Compound  Space group  System  Functional  Remark  Result
(01-12) surface of InF3  -  ligand transfer F* + SiCl4 → Cl* + SiFCl3, which hands Cl to a top In atom (originally bonded to 6 F; already with 1 Cl in place of as many F), 1.17 nm² slab cell  r²SCAN+rVV10  this method missed its lab check on barriers; a lower path may exist; other bonds change too  reverse barrier from the adsorbed products 1.09 eV
HCO adsorbed on CH2CHCH2-precovered Ru(0001) with 2.9 CH2CHCH2 per nm²  -  slab cell with a surface area of 1.02 nm²  optB88-vdW//rev-vdW-DF2  the same calculation in rev-vdW-DF2 missed its lab check on clean surfaces; an adsorbed state may be short-lived  formation energy taking CH4(g), H2O(g) and H2(g) as reference states 1.04 eV
hydroxylated anatase TiO2(001) at a terminal OH coverage of 4.7 nm⁻²  -  Hf atom (bonded to 3 N and 5 C) of intact adsorbed HfCp(NMe2)3, at a coverage of 0.78/nm²  PBEsol ΔSCF on r²SCAN+rVV10 geometries  its lab check passed, but had no case like this; the real surface's full reconstruction is left out; its calibration, in a metal, may not carry over; at best metastable, as a reacted form is lower; less sure for a transition metal in a compound  BE(Hf 4f7/2) relative to E_vac of the surface prior to adsorption (single-line experimental calibration) 20.82 eV
amorphous In-Ga-Zn-O (In:Ga:Zn = 3:2:1)  -  Ga atom (neighbours O at 1.82, 1.88 and 1.94 Å; H at 1.52 Å; nearest metal Zn at 2.77 Å; 1.52 Å from the defect) at an O vacancy holding one H (charge -1; as H on metal; the missing O was bonded to 1 In, 1 Ga and 1 Zn; nearest metals In at 1.7 Å, Ga at 1.8 Å, Ga at 2.7 Å, Ga at 3.1 Å and In at 3.7 Å)  HSE06 ΔSCF on r²SCAN geometries  not checked against measurements; a learned potential made the glass; metals trap two of the electrons, and in HSE06 such forms are almost never as stable as charge +1; includes a lasting rearrangement of the glass; without the cell's charged background, about 0.2 eV higher per unit of positive charge  ΔEB(Ga 2p) with respect to the pristine-film Ga average 0.01 eV
noncrystalline SiO2 with a mixed termination of Me3SiO (2.1 per nm²) and OH (2.1 per nm²)  -  etch step (*O)3Si(OH) + HF(g) + HF(g) → (*O)3SiF + HF(g) + H2O(g) (HF replacing OH, with a second HF as the proton's relay), Si site, reactant r(Si-O) = 1.60, 1.61, 1.62, 1.65 Å, rupture of the 1.62 Å bond, A_cell = 1.45 nm²  HSE06-D3(BJ)//r²SCAN+rVV10 with a CCSD(T) cluster correction  not checked against measurements; one patch of a glass that a learned potential made; one site of one small amorphous model  E_coads (both molecules before reaction, negative when bound) -0.94 eV; ΣE(isolated products) − ΣE(isolated reactants) -0.09 eV; final-state energy relative to the separated reactants (products still adsorbed) -0.86 eV; combined desorption energy of the two volatile products 0.77 eV
aqueous conversion of [NbO(C2H3O2)(C2H4O2)(OH)2(H2O)] (distorted octahedral, singlet, ligand bound by 2 carboxyl O, protonated at carboxyl O) to [Nb(C2H3O2)2(OH)3] (pentagonal bipyramidal, singlet, ligand bound by 4 carboxyl O)  -  balanced by liquid water; ligand, in any protonation state: acetate  r²SCAN-D4/SMD//B3LYP-D4 with no outer waters  not checked against measurements  standard Gibbs energy change (ΔG°, 25 °C) -6.1 kJ mol⁻¹
cadmium-doped wurtzite ZnO (8.33% of cation sites)  -  (0001)-oriented film at 0% epitaxial strain, biaxial, one Zn44Cd4O48 special quasirandom structure, uniform switching through the hexagonal layered (h-BN-type) phase  LDA  the same calculation in r2SCAN+rVV10 missed its lab check; real films switch at far lower fields  Ec,int from the path's maximum slope, forward direction 30.3 MV/cm; backward intrinsic coercive field (maximum-slope estimate from the switching path) 30.1 MV/cm
Si-O acid hydrolysis step in wet etching of Ti silicate with aqueous H3O⁺ (cluster model SiF3-OTi(OH)3)  -  microsolvated by 3 extra waters, 1 mol/L etchant, associative route  ωB97M-V/SMD//B3LYP-D4  this method missed its lab check; includes the metal's uptake of water; the metal may hold too few waters; forms with a further bridge, which can be much lower, were left out  electronic energy of the entrance-channel complex relative to the separated-reactant asymptote -92.3 kJ mol⁻¹; electronic energy of TS1 (Si–O bond formation) relative to the isolated reactants -74.7 kJ mol⁻¹; electronic energy of INT1 (adduct) relative to the isolated reactants -80.1 kJ mol⁻¹; Eel(TS2, H transfer) − Eel(separated reactants) -67.0 kJ mol⁻¹; electronic energy change on forming the second intermediate (an adduct) from the isolated reactants -90.4 kJ mol⁻¹; ΔE(TS3, Si–O cleavage) relative to isolated reactants -48.1 kJ mol⁻¹
Ge vacancy near the interface of pseudomorphic Si on Si0.75Ge0.25(001)  -  2.1-Å depth into Si0.75Ge0.25 relative to interface 1, bonded to 4 Si atoms  HSE  one site in one model  total spin magnetization in charge state +1 1 μB; closest Si–Si distance across the vacancy at charge +1 3.11 angstrom; largest atomic Hirshfeld spin population, on Si, charge state +1 0.46 μB
B monomer on Al(111)  -  -  RPBE  not checked against measurements; the adatom is metastable, as it's lower once it enters or rearranges the surface  adsorption energy relative to the free atom (negative = bound) -4.377 eV
bilayer of H-MoSTe (Te-Mo-S from the bottom) on H-MoSTe (S-Mo-Te from the bottom) in AbA BaB stacking  -  stacking order: bottom → top, anions: uppercase  optB86b-vdW  not checked against measurements; sensitive to the choice of valence shells  d_int (distance between the layers' facing atomic planes) 3.493 angstrom
wurtzite OZn  P63mc, #186  Au_Zn center, total magnetic moment 1 μB for q = 0 and 0 μB for q = -1  r²SCAN  such barriers missed their lab check, and real ones can be far lower  electron capture barrier Eb (classical, CCD, initial charge state q = 0) 0.00 eV; Marcus barrier height for electron trapping at the defect with charge 0 0.00 eV; Eb (Marcus), hole capture, q = -1 0.01 eV
amorphous In-Ga-Zn oxide (In:Ga:Zn = 1:3:6)  -  O atom (bonded to 1 Ga and 3 Zn; 2.59 Å from the defect) at an O vacancy holding one H (charge -1; as H on metal; the missing O was bonded to 1 In, 1 Ga and 2 Zn; nearest metals Zn at 1.9 Å, Zn at 2.0 Å, Ga at 2.0 Å, In at 2.2 Å and Zn at 2.8 Å)  r²SCAN  not checked against measurements; a learned potential made the glass; it may ionize in a larger cell; metals trap two of the electrons, and in HSE06 such forms are almost never as stable as charge +1; without the cell's charged background, about 0.2 eV higher per unit of positive charge; with the core hole its sign may differ  initial-state O 1s core-level shift (CLS) from the mean O binding energy in the defect-free film 0.07 eV; change in the atom's initial-state O 1s binding energy on introducing the defect 0.18 eV
zinc-blende AlP  F-43m  interstitial Mg, charge +2, no free-carrier scattering  HSE06 (partly with r²SCAN force constants) + T-matrix and Boltzmann transport  the same calculation in r2SCAN missed its lab check on dopants that give free carriers; the defect's scattering is probably a little low  phononic thermal conductivity at 300 K with 1 × 10¹⁷ defects per cubic centimeter 105 W/(m K); κL at 300 K with 1 × 10¹⁸ defects/cm³ 104 W/(m K); phonon contribution to the thermal conductivity at 300 K with 1 × 10¹⁹ defects per cm³ 95.6 W/(m K); phononic thermal conductivity at 300 K with 1 × 10²⁰ defects per cubic centimeter 63.3 W/(m K); κph (T = 300 K, n_def = 1 × 10²¹ cm⁻³) 28.6 W/(m K)
bare InP(110)  -  reaction SiH3(NiPr2) → SiH3* + NiPr2* (dissociative adsorption), 1.47 nm² cell  transition-state theory on r²SCAN+rVV10  this method missed its lab check on barriers; a lower path may exist  log₁₀ of the first-order rate constant for reaction from the adsorbed state, in s⁻¹, at 100 °C -3.0; log₁₀ of the first-order rate constant for reaction from the adsorbed state, in s⁻¹, at 200 °C 0.2; log₁₀ of the first-order rate constant for reaction from the adsorbed state, in s⁻¹, at 300 °C 2.4; log₁₀ of the first-order rate constant for reaction from the adsorbed state, in s⁻¹, at 400 °C 3.9
Rh(PF3) adsorbed on Si-terminated MnP-type RhSi(011) (axes b < a < c) precovered with 15.2 Si per nm²  -  1.58 nm² cell  rev-vdW-DF2  -  net Bader charge of the adsorbate -0.97 e; ΔΦ_ads 0.23 eV; highest-frequency harmonic mode of the adsorbate 817 cm^-1
protonolysis reaction HfFI3(g) + HI(g) → HfI4(g) + HF(g)  -  -  CCSD(T)//ωB97X-D3(BJ)  the same calculation in ωB97M-V missed its lab check on transition metals' reaction enthalpies  ΔrH(298 K) 27.7 kJ mol⁻¹
a Ga dangling bond (backed by three As) near the interface of HfO2 on GaAs(110)  -  1.0 Å into the GaAs from interface 2, the lower (110) face of GaAs against HfO2, total charge 0, reaction: Ga• + H2O → Ga-OH + H  HSE  one path at one site in one model; the dangling bond's spin starts on another atom; the released atom ends up bonded, not free; not checked against measurements  energy of the transition state relative to the final state 0.92 eV
regular O atom near the interface of amorphous SiO2 on rutile SnO2(101)  -  3.7 Å into the amorphous SiO2 from interface 1, total charge +1, reaction: O-H → H on another O, sought towards the channel's middle  HISS + transition-state theory with a kT/h prefactor  one path at one site in one model; a higher saddle may be missing; not checked against measurements  decadic logarithm of the ZPVE-corrected rate constant of the reverse reaction in s⁻¹ at 125 °C -2.0; decadic logarithm of the ZPVE-corrected rate constant of the reverse reaction in s⁻¹ at 400 °C 4.3
amorphous In-Ga-Zn-O (In:Ga:Zn = 1:4:1)  -  Ga atom (bonded to 5 O; 2.59 Å from the defect) at an O vacancy holding two H (charge +2; as one H on metal and a hydroxyl; the missing O was bonded to 3 Ga and 1 Zn; nearest metals Ga at 1.8 Å, Ga at 2.0 Å, Ga at 2.4 Å, Zn at 2.7 Å and Ga at 3.5 Å)  r²SCAN  not checked against measurements; a learned potential made the glass; without the cell's charged background, about 0.2 eV higher per unit of positive charge; with the core hole its sign may differ  initial-state Ga 1s core-level shift (CLS) from the mean Ga binding energy in the defect-free film 0.23 eV; change in the atom's initial-state Ga 1s binding energy on introducing the defect 0.40 eV
additional O atom in a-Cu50Zr50  -  one cell, lowest-energy site, Zr neighbor distances 2.19, 2.23, 2.27, 2.30, 2.41, 2.46 Å  r²SCAN  a learned potential made the glass  partial charge on oxygen from Bader analysis -1.48 e; partial atomic volume Ω_O (rough estimate) -0.2 Å3; change in supercell magnetic moment upon O insertion 0.09 μB; maximum atomic displacement in the host (occurring for Zr) 0.31 angstrom
an α-In2Se3-type monolayer of GaInSe3 (Se-Ga-Se-In-Se from the bottom)  -  the polar form is the one with its fourfold metal below, in the reversed form with its fourfold metal above, on the polar form's lattice  GGA-PBEsol  not checked against measurements  Ev vs. top-surface vacuum level -5.196 eV; E_CBM − E_vac (top side) -4.130 eV
amorphous In-Ga-Zn-O (In:Ga:Zn = 4:1:1)  -  O atom (bonded to 2 In and 1 Ga; 3.31 Å from the defect) at an O vacancy with one H 3.7 Å away (charge -1; as H on metal; the missing O was bonded to 4 In; the metals nearest to the vacant site are Ga at 1.7 Å, In at 1.7 Å, In at 1.8 Å, In at 3.2 Å and Zn at 3.6 Å)  LAK on r²SCAN geometries  such values missed their lab check; a learned potential made the glass; it may ionize in a larger cell; metals trap two of the electrons, and in HSE06 such forms are almost never as stable as charge +1  nuclear quadrupole coupling constant C_Q of ¹⁷O 3.81 MHz
monoclinic HfO2  P21/c  N on O's site next to S on O's site, in its lowest form at each charge  DD-r²SCAN  not checked against measurements  lowest of the three principal elastic dipole components, charge +1, Fermi level pinned to the VBM (positive = lattice dilation) 3.5 eV; intermediate principal value of the elastic dipole tensor (positive = expansive) for charge state +1, Fermi level at the VBM 11.5 eV; largest principal elastic dipole component, q = +1, Fermi level referenced to and set at the VBM (positive sign for lattice dilation) 20.5 eV
p(2×2) asymmetric-dimer reconstruction of clean Ge(100)  -  C atom (bonded to 3 H and C; one of 3 alike) of intact adsorbed dicobalt hexacarbonyl tert-butylacetylene, at a coverage of 0.78/nm²  r²SCAN+rVV10  partly dissociated, with a bond stretched by over 18%  C-H bond distance 1.09 angstrom; r(C-C) 1.53 angstrom; vertical offset Δz from the highest non-H atom of the pre-adsorption surface 2.0 angstrom
4H-CSi  -  vanadium atom occupying a Si lattice site adjacent to a Mg atom occupying a Si lattice site, 4H polytype, charge -2, spin 1/2, on the quasi-cubic site of Si and the quasi-cubic site of Si, about C1 symmetry, nucleus: Si with 4 C at 1.81 to 1.90 Å, 3.1 Å from the atom with the most spin  HSE  the isotropic part lacks core polarization  isotropic hyperfine interaction with the ²⁹Si nucleus -26.5 MHz; anisotropic ²⁹Si hyperfine constant b (A∥ = a + 2b) -1.69 MHz
tetragonal O3SrTi  I4/mcm, #140  Cr_Ti center, total magnetic moment 1 μB for q = +1 and 2 μB for q = 0  HISS  depends on the cell's size; may include a distortion of the host itself  mass-weighted structural difference ΔQ = (Σ mi ΔR_i²)^½ between charge states +1 and 0 2.96 amu^½ Å; maximum atomic displacement between charge states +1 and 0 0.24 angstrom
amorphous phase of Zn2SiO4  -  reaction Zn-O + H2 → Zn-H + H-O of one molecule with one Zn-O bond, at one 2.01 Å bond picked for a low product, with the attacked Zn bonded to 5 O, and the leaving O to 1 Si and 2 Zn at angles of 95° and 140° to the bond, with the molecule beside it, before it reacts  r²SCAN+rVV10  a learned potential made the glass  separation between the Zn under attack and the departing O 2.02 angstrom; distance from the molecule-derived attacking H to the attacked Zn site 2.78 angstrom; H–H separation between the attacking and transferring atoms of the molecule 0.76 angstrom; leaving O–transferred H separation 3.26 angstrom
NNb2  P-31m, #162  Ge diffusion by exchange with a vacancy, replacing niobium, with a niobium-site vacancy as its partner  r²SCAN  not checked against measurements  vacancy–solute binding energy, positive for attraction 0.90 eV
gaseous AlMe(NHtBu)  -  name: (tert-butylamido)(methyl)aluminium  binary-encounter-Bethe (BEB) theory on G0W0 levels//ωB97X-D3(BJ)  not checked against measurements  electron energy at the ionization cross section maximum 68 eV
indium gallium oxide (amorphous, 1 In per 5 Ga)  -  O atom (bonded to 1 In and 2 Ga; 2.76 Å from the defect) at an O vacancy (charge 0; the missing O was bonded to 1 In and 2 Ga; nearest metals Ga at 1.4 Å, In at 1.7 Å, Ga at 2.6 Å, Ga at 3.5 Å and Ga at 3.5 Å)  r²SCAN  such values missed their lab check; a learned potential made the glass; includes a lasting rearrangement of the glass  nuclear quadrupole coupling constant C_Q of ¹⁷O 4.53 MHz; asymmetry parameter of the nuclear quadrupole interaction 0.49
gas-phase dissociation CoCp(CO)(SMe2) → CoCp(SMe2) + CO  -  -  PBE0-D3(BJ)//ωB97X-D3(BJ)  not checked against measurements; a ground state's spin is unsure  bond strength (BDE, 0 K) 1.29 eV